{"compound": "gaseous Ru(CO)3(NCMe)", "system": "name: (acetonitrile)tricarbonylruthenium", "method": "ωB97M-V//ωB97X-D3(BJ)", "C 2p component of the MO hosting the attached electron after anion rearrangement [%]": 48, "O 2p component of the MO hosting the attached electron after anion rearrangement [%]": 17, "Ru 4d component of the MO hosting the attached electron after anion rearrangement [%]": 13, "C 2s component of the MO hosting the attached electron after anion rearrangement [%]": 5, "share of the molecular orbital holding the rearranged anion's excess electron that falls outside the free atoms' occupied shells [%]": 8, "⟨r²⟩^(1/2) of the extra electron's orbital in the rearranged anion [Å]": 2.3}